With r2SCAN ΔSCF on r2SCAN+rVV10 geometries, we obtain for a Cl atom (bonded to Ti, and to Ir of the surface; one of 2 alike) of intact adsorbed TiCl4 on Ir(111), with a quarter layer of O in fcc hollows (2×2) (coverage 0.98 per nm²) (remark: not checked against measurements) a Cl 2p3/2 CLS vs. Ti-bonded Cl in gas-phase TiCl4 (WF of the adsorbate-free surface added) of -2.25 eV, an initial-state contribution to the Cl 2p3/2 core-level shift relative to Cl bonded to Ti in gas-phase TiCl4, with the work function of the adsorbate-free surface added of 0.29 eV and a screening term in ΔE_B(Cl 2p3/2) relative to Ti-bound Cl in TiCl4(g), with the adsorbate-free work function φ added to the Fermi-referenced E_B of -2.54 eV.
With PBE0-D3(BJ), we obtain for the gas-phase reaction Mo(nPr)F5 → MoF5 + nPr a Mo-C bond length to the leaving ligand in the reactant of 2.135 angstrom, a total bond order to the leaving ligand (Wiberg-Mayer analysis) of 0.86, a relaxed stretching force constant of the bond being broken of 178 N/m, a sum of Bader atomic charges over the leaving ligand in the reactant of -0.02 e and a vertical electronic dissociation energy (unrelaxed fragments) of 226 kJ mol⁻¹.
With ωB97M-V//PBE0-D3(BJ), we obtain for the gas-phase reaction SnHEt3 → SnEt3 + H a bond dissociation enthalpy (BDE) at 298 K of 316.8 kJ mol⁻¹, a reaction Gibbs energy, Δ_rG, at T = 298 K and p = 1 bar of 284 kJ mol⁻¹, a reaction Gibbs energy, Δ_rG, at T = 500 K and p = 1 bar of 262 kJ mol⁻¹ and a reaction Gibbs energy, Δ_rG, at T = 700 K and p = 1 bar of 238 kJ mol⁻¹.
Calculations on a Ga atom (bonded to 5 O; to 4 O without the defect; 2.49 Å from the defect) at interstitial H (charge -1; as a hydroxyl; nearest metals Zn at 2.5 Å, Ga at 2.5 Å, In at 2.6 Å, Zn at 2.6 Å and Zn at 2.9 Å) in a-InGaZnO (In:Ga:Zn = 1:3:6) with LAK on r2SCAN geometries (remark: such values missed their lab check; a learned potential made the glass; metals trap two of the electrons, and in HSE06 such forms are almost never as stable as charge +1; includes a lasting rearrangement of the glass) yield a ⁷¹Ga quadrupolar coupling constant C_Q of 6.2 MHz.
Calculations on the reaction Ru(dmpd)2 → C14H21Ru* + H* (by C-H scission; Ru(dmpd)2 = bis(2,4-dimethylpentadienyl)ruthenium) at a full inhibitor layer of acetic acid (bound by AcOH → C2H3O2* + ½ H2; 7.6 per nm²), less one molecule per cell, on bare ruthenium(0001) (lateral cell area 1.57 nm², under 10 Pa of gas) with transition-state theory on r2SCAN+rVV10 (remark: not checked against measurements; with estimated vibrations) yield an activation energy of the reaction from the adsorbed state, from the local Arrhenius slope at 250 °C of 1.75 eV, a log10 of the prefactor of the reaction from the adsorbed state in s⁻¹ at 250 °C of 12.3, a log10 of the rate constant from the adsorbed state in s⁻¹ at 250 °C of -4.5 and a log10 of the reactive uptake coefficient at 250 °C of -18.7.
Calculations on trisilylamine adsorbed on bare InP(110) (coverage 0.68 per nm², intact) with r2SCAN+rVV10 yield a shortest interfacial H-In bond, adsorbate H to substrate In of 2.29 angstrom, a largest Δr(Si–H) upon adsorption of 0.030 angstrom and a largest Δr(Si–N) upon adsorption of 0.022 angstrom.
Calculations on a surface Hf atom (bonded to 6 O, and to S of the adsorbate; 3.3 Å below the adsorbate-free surface's top heavy atom) beside intact adsorbed EtSH on am-HfO2 with a surface OH concentration of 6.7 per nm² (coverage 0.84 × 10¹⁴ cm⁻²) with PBEsol ΔSCF on r2SCAN+rVV10 geometries (remark: its lab check passed, but had no case like this; one small patch, and a learned potential made the glass; less sure for a transition metal in a compound) yield a Hf 4f7/2 BE shift from the substrate signal of 0.19 eV.
Calculations on fcc Cu Σ3(111)[1-10] symmetrical tilt grain boundary with Si solute (area per solute atom of 0.66 nm²) with RPBE (remark: the same calculation in r2SCAN missed its lab check) yield an energy change on moving the solute from a substitutional site in bulk Cu to the most stable segregation site of -0.01 eV.
With rev-vdW-DF2, we obtain for the reaction CNH2* → CNH* + H* on Al/Sc-terminated Al3Sc(111) (remark: this method missed its lab check) an E_a from the adsorbed reactant of 1.14 eV.
Calculations on a single Ir adatom on fcc Co(111) with r2SCAN+rVV10 (remark: this method missed its lab check on metal adatoms) yield an E_ad, free-atom reference (negative for exothermic adsorption) of -6.048 eV.
With DFT (r2SCAN), we obtain for C on Si's site next to interstitial Li in alpha-quartz SiO2 [P3221] (charge -1) (remark: such values missed their lab check) a ΔE_B(Si 2p) w.r.t. perfect bulk (initial-state approx., 1 atom, 4.7 Å from defect center) of -0.42 eV.
Calculations on the gas-phase ligand exchange SiCl(CH3)3 + BH3 → SiH(CH3)3 + BH2Cl with r2SCAN-D4//ωB97X-D3(BJ) (remark: not checked against measurements) yield an enthalpy barrier at 298 K with respect to the free reactants on the singlet potential energy surface of 36.4 kJ mol⁻¹.